Calculated properties

| compound | symmetry | system | theory | median of the optical transition energies [eV] |
|---|---|---|---|---|
| ZnSiO3 | Cmcm | - | r2SCAN | 12.52 |
| AgInS2O8 | C2/m | - | revTPSS | 10.86 |
| K2HfHF5 | Amm2 | at 8 GPa | MS1 | 12.69 |
| MgSiO3 post-perovskite | Cmcm | at 1.5 GPa | TASK | 16.55 |